Q: What does HSE12s give for Fe$_{2}$CaSi$_{2}$ (101) (I4/mmm, no. 139) (10.8 Å slab) (remark: doubtful)?
A: The work function is 4.61 eV.

Q: What does r²SCAN give for MoTa$_{2}$Ti$_{6}$ (P$\bar{3}$, no. 147)?
A: The formation energy is 0.02 eV/atom.